Calculated properties

HSE06 predicts that the (100) C2 Ge7 Sn1 surface (I$\bar{4}$m2, #119) (5.6 Å film) (remark: doubtful: the cells may differ in a second way, such as a distortion that only some of them made, so their differences needn't come from the stated change) has a work function of 4.88 eV.
LDA+SOC predicts that the (001) face of VO (vanadium oxide) (P4/nmm, #129) (8.9 Å film) has a work function of 3.73 eV.
r2SCAN+rVV10 gives the (100) surface of MgNiP (P4/nmm) (5.6 Å film) a work function of 4.25 eV.
vdW-DF-cx predicts that the (010) surface of InGa2N2As (Imm2) (7.3 Å film) (remark: doubtful) has a work function of 3.81 eV.
r2SCAN+SOC predicts that the (100) face of RuSn$_{2}$ intermetallic (I4/mcm, #140) (12.7 Å film) has a work function of 4.39 eV.
HISS predicts that the (100) face of Pd$_{6}$Cu$_{2}$Ge (palladium copper germanide) (C2/m, #12) (8.0 Å film) has a work function of 4.63 eV.
LDA gives a film with its surfaces parallel to the (10$\bar{1}$0) planes of Zr$_{6}$VGa$_{2}$ intermetallic (about 13 Å thick (on the ordered crystal's own axes), with Sn for the outermost Ga) a work function of 4.19 eV.
HSE12 predicts that a (100) slab of SrPdCuGe2 (strontium palladium copper germanide) (I-4m2) (t_film = 4.3 Å) (remark: doubtful) has a work function of 3.52 eV.
r²SCAN predicts that the (001) face of Zr$_{3}$CoGe$_{2}$ (zirconium cobalt germanide) (Pnma, #62) (15.6 Å film) has a work function of 4.05 eV.
vdW-DF2 gives the (001) surface of TiTa5W6 (Immm) (13.6 Å film) a work function of 4.45 eV.
PBEsol predicts that the (10$\bar{1}$0) face of MgYTl intermetallic (P$\bar{6}$2m, #189) (19.4 Å film) has a work function of 3.45 eV.
PBEsol gives a film with its surfaces parallel to the (010) planes of SrMg$_{5}$In$_{6}$ intermetallic (about 7 Å thick ({110} on the underlying tetragonal axes)) a work function of 3.86 eV.
r2SCAN+rVV10 gives the (10$\bar{1}$0) face of Sc$_{4}$PdNi$_{3}$ intermetallic (R$\bar{3}$m, #166) (3.9 Å film) a work function of 2.92 eV.
PBEsol gives the (0001) face of Ag$_{3}$Al$_{4}$ intermetallic (R$\bar{3}$m, #166) (15.2 Å film) a work function of 4.73 eV.
PBEsol predicts that the (100) surface of MnN (I4/m) (11.1 Å film) has a work function of 4.78 eV.
r2SCAN+SOC predicts that the (101) face of Ir$_{4}$Cu intermetallic (I4/m, #87) (9.6 Å film) has a work function of 4.89 eV.
PBEsol gives the (010) face of BaRu$_{2}$Ge$_{2}$ (barium ruthenium germanide) (Fddd, #70) (7.9 Å film) a work function of 3.85 eV.
PBEsol gives the (100) face of TiRu$_{4}$Ge$_{3}$ (titanium ruthenium germanide) (I4/mmm, #139) (4.2 Å film) a work function of 4.80 eV.
r2SCAN+SOC predicts that the (101) face of YCu$_{4}$Al$_{2}$ intermetallic (I4/mmm, #139) (11.9 Å film) has a work function of 4.72 eV.
PBEsol gives the (10$\bar{1}$0) face of CoPdSb$_{2}$ (cobalt palladium antimonide) (P$\bar{3}$m1, #164) (10.3 Å film) a work function of 4.65 eV.
HSE06 gives the (10$\bar{1}$0) face of ZrTiSn intermetallic (P$\bar{6}$2m, #189) (12.9 Å film) a work function of 3.74 eV.
MVS gives the (110) surface of MgSc4Al5 (P4/mmm) (8.9 Å film) a work function of 3.75 eV.
HSE06 gives the (010) face of Hf$_{5}$ZrRu$_{6}$ intermetallic (Cmmm, #65) (13.6 Å film) a work function of 4.30 eV.
r²SCAN gives the (110) face of MgPdAuZn intermetallic (F$\bar{4}$3m, #216) (11.1 Å film) a work function of 4.35 eV.
v2-sregTM gives the (100) surface of BaPdSiGe2 (I4mm) (9.0 Å film) a work function of 3.63 eV.
HSE06 predicts that the (001) face of RuN$_{2}$ (ruthenium nitride) (Pnnm, #58) (4.0 Å film) has a work function of 3.45 eV.
r²SCAN predicts that the (0001) face of VSn$_{2}$ intermetallic (P6$_{2}$22, #180) (4.9 Å film) has a work function of 4.22 eV.
r2SCAN-L gives a sheet of Nb2AgF12 (P-1) (1 layer) a work function of 8.40 eV.
r²SCAN gives the (100) face of La$_{3}$AuAg$_{3}$ intermetallic (Imm2, #44) (9.3 Å film) a work function of 3.10 eV.
r²SCAN predicts that the (100) face of FeIr$_{2}$Rh intermetallic (I4/mmm, #139) (3.8 Å film) has a work function of 5.08 eV.
LDA predicts that the (100) surface of BaMg2Si2 (I4/mmm) (13.8 Å film) has a work function of 3.33 eV.
optB88-vdW gives a two-dimensional structure of PdSnSe$_{3}$ (palladium tin selenide) (P2$_{1}$/m, #11) (2 layers) a work function of 5.25 eV.